Simulation summary

Compound  Case  Functional  Shortest bond from adsorbate Cl to surface Ir [Å]
atomic Cl adsorbed on Ir(111) precovered with 5.8 CO per nm²  1.03 nm² cell  rev-vdW-DF2  2.47